According to GGA-PBEsol, cubic SrCaZnGa (#216) has an electronic density of states near the Fermi level (within about 0.2 eV) of 0.654 states/eV per atom, a Hill-averaged shear modulus G$_{H}$ of 22.66 GPa, a Hill-averaged Young's modulus of 56.06 GPa, a C$_{11}$ of 53.16 GPa, a C$_{12}$ of 26.72 GPa and a C$_{44}$ of 32.51 GPa.
At the GGA-PBEsol level, hexagonal LaZrZn$_{6}$ (#187) shows an electronic density of states near the Fermi level (within about 0.2 eV) of 0.521 states/eV per atom, a Hill-averaged shear modulus G$_{H}$ of 26.03 GPa, a Hill-averaged Young's modulus of 70.99 GPa, a C$_{11}$ of 107.0 GPa, a C$_{12}$ of 73.46 GPa and a C$_{13}$ of 69.10 GPa.